AlInSi2Te6 (space group P312) | rev-vdW-DF2 | Hill shear modulus: 16.15 GPa | E_VRH: 40.55 GPa | C11: 82.89 GPa | C12: 26.30 GPa | C13: 9.60 GPa
Y4AlSiNO8 (space group P21/c) | DFT (r2SCAN) | Hill shear modulus: 69.38 GPa | E_VRH: 179.6 GPa | Poisson's ratio νH in the Hill approximation: 0.294 | polycrystalline longitudinal elastic wave velocity vl: 7.244 km/s | transverse sound velocity vt of the polycrystalline aggregate: 3.909 km/s
W2RhNi8 (space group C2/m) | MACE-MPA-0 (machine-learned potential) | Hill shear modulus: 97.59 GPa | E_VRH: 256.1 GPa | Poisson's ratio νH in the Hill approximation: 0.312 | polycrystalline longitudinal elastic wave velocity vl: 5.512 km/s | transverse sound velocity vt of the polycrystalline aggregate: 2.880 km/s | Debye temperature (elastic): 418.3 K
Sr2TaNbN2O4 (space group P4bm) | MACE-MPA-0 (machine-learned potential) | Hill shear modulus: 83.38 GPa | E_VRH: 208.6 GPa | highest Gamma-point phonon wavenumber of the calculated cell: 932.6 1/cm | energy relative to the I4 ordering: 0.303 meV per atom | Poisson's ratio νH in the Hill approximation: 0.251 | polycrystalline longitudinal elastic wave velocity vl: 6.169 km/s
La-In-Pb compound La6InPb2 (space group P-62m, no. 189) | PET-OMat-S (machine-learned potential) | Hill shear modulus: 11.06 GPa | E_VRH: 30.17 GPa | C11: 53.20 GPa | C12: 35.82 GPa | C13: 31.56 GPa | C33: 38.52 GPa
Ga4AlAsP4 (space group Imm2) | PET-OMat-S (machine-learned potential) | Hill shear modulus: 46.74 GPa | E_VRH: 115.7 GPa | Poisson's ratio νH in the Hill approximation: 0.238 | Vickers hardness predicted by an empirical model: 7.058 GPa | polycrystalline longitudinal elastic wave velocity vl: 5.893 km/s | transverse sound velocity vt of the polycrystalline aggregate: 3.456 km/s
SiCl3 (space group R-3, no. 148) | r²SCAN+D3(BJ) | Hill shear modulus: 4.71 GPa | E_VRH: 11.86 GPa | C11: 17.55 GPa | C12: 4.24 GPa | C13: 2.29 GPa
RuPb2 (space group P4/mmm) | MACE-MPA-0 (machine-learned potential) | Hill shear modulus: 16.72 GPa | E_VRH: 45.55 GPa | C11: 121.9 GPa | C12: 36.75 GPa | C13: 22.62 GPa | C33: 94.08 GPa
ordered Sr2Zn0.5Cd0.5Sn2OS6 (space group P-4, no. 81), with the lattice vectors of Sr4ZnCdGe4O2S12 | DFT-PBEsol | Hill shear modulus: 19.33 GPa | E_VRH: 52.40 GPa | C11: 86.16 GPa | C12: 52.81 GPa | C13: 40.82 GPa
TmNiGe (thulium nickel germanide) (space group P6_3/mmc, no. 194) | SevenNet-l3i5 (machine-learned potential) | Hill shear modulus: 35.18 GPa | E_VRH: 93.91 GPa | Poisson's ratio νH in the Hill approximation: 0.335 | polycrystalline longitudinal elastic wave velocity vl: 3.891 km/s | transverse sound velocity vt of the polycrystalline aggregate: 1.940 km/s | Debye temperature (elastic): 248.3 K
ordered W0.625Mo0.375 (space group P4/mmm, no. 123) | EAM (force field) | Hill shear modulus: 142.3 GPa | E_VRH: 366.9 GPa | C11: 485.2 GPa | C12: 191.0 GPa | C13: 192.2 GPa | C33: 487.8 GPa
C24H10F24N10Ir2 (space group P-1, no. 2) | r²SCAN+rVV10 | Hill shear modulus: 4.41 GPa | E_VRH: 11.73 GPa | Poisson's ratio νH in the Hill approximation: 0.331